{"compound": "Al4 C1 Cl6 O1", "space_group": "R3m", "system": "at 2 GPa", "method": "HSE06+D3", "volumetric change [%]": -12.45}
{"compound": "Be2 Hf1", "space_group": "P6/mmm", "method": "hybrid DFT (HSE06)", "electronic DOS in a window of about ±0.2 eV centered on the Fermi energy [states/eV per atom]": 0.385, "average Fermi velocity [10⁵ m/s]": 7.047}
{"compound": "Fe5Ni2", "space_group": "C2/m", "method": "DFT (r2SCAN)", "magnetization M [μB/atom]": 2.16}
{"compound": "Co1 Pt3", "space_group": "I4/mmm", "method": "hybrid DFT (HSE06)", "electronic DOS in a window of about ±0.2 eV centered on the Fermi energy [states/eV per atom]": 0.645, "spin polarization near EF [%]": -42.21, "maximum spin magnetic moment on a single atom [Bohr magnetons]": 2.376, "experiment": "Co1 Pt3 (L1_2 ordered, Pm-3m): ordered moment 1.64 μB (for Co, bulk, chemically ordered, polarized neutron scattering)"}
{"compound": "S3 Sc2", "space_group": "Fddd", "system": "at 0.5 GPa", "method": "hybrid DFT (HSE06)", "distance from Sc to its farthest first-shell neighbor [Å]": 2.603, "volumetric change [%]": -0.811}
{"compound": "Cr3 Pd1", "space_group": "Pm-3n", "method": "DFT (r2SCAN)", "electronic DOS in a window of about ±0.2 eV centered on the Fermi energy [states/eV per atom]": 1.400}
{"compound": "Ge2 Mn1 Te4", "space_group": "R-3m", "system": "+1.5% biaxial strain in the (0001) plane", "method": "PBEsol+DMFT", "theoretical energy band gap [eV]": 0.00}
{"compound": "Fe2 O9 Pb3 Ru1", "space_group": "P4/mmm", "method": "vdW-DF-cx", "electronic DOS in a window of about ±0.4 eV centered on the Fermi energy [states/eV per atom]": 0.441, "spin polarization near EF [%]": -23.24, "maximum spin magnetic moment on a single atom [Bohr magnetons]": 2.801}
{"compound": "C1 Se2", "space_group": "Pa-3", "method": "SG4", "theoretical energy band gap [eV]": 2.37}
{"compound": "Al3 Fe1 Zr2", "space_group": "P6_3/mmc", "method": "SOGGA11", "remark": "not the ground state", "electronic DOS in a window of about ±0.4 eV centered on the Fermi energy [states/eV per atom]": 0.978, "spin polarization near EF [%]": 4.20}
{"compound": "1T-TaS2", "system": "+1% uniaxial strain along [11-20]", "method": "DFT-PBEsol", "electronic DOS in a window of about ±0.2 eV centered on the Fermi energy [states/eV per atom]": 0.533, "average Fermi velocity [10⁵ m/s]": 5.075}
{"compound": "α-Zn3P2", "space_group": "P42/nmc", "system": "-1.2% uniaxial strain along [001]", "method": "PET-OMat-S+D3(BJ) (machine-learned potential)", "E_strained − E_unstrained [meV atom⁻¹]": 0.522, "σ_uniaxial (tensile > 0) [GPa]": -0.771}
{"compound": "ZnAs2", "space_group": "Pna21", "method": "TASK", "theoretical energy band gap [eV]": 1.81, "experiment": "ZnAs2 (P21/c): band gap 0.9 eV (298 K)"}
{"compound": "Pd1 S2 Si1 Te1", "space_group": "C2/m", "method": "rev-vdW-DF2", "atomic volume [A^3/atom]": 23.4}
{"compound": "Ga2 S1 Se2", "space_group": "R3m", "method": "r2SCAN+D3(BJ)", "atomic volume [A^3/atom]": 20.7}
{"compound": "NiCu2Sn4", "space_group": "R-3m", "method": "DFT-PBEsol", "electronic DOS in a window of about ±0.2 eV centered on the Fermi energy [states/eV per atom]": 0.394}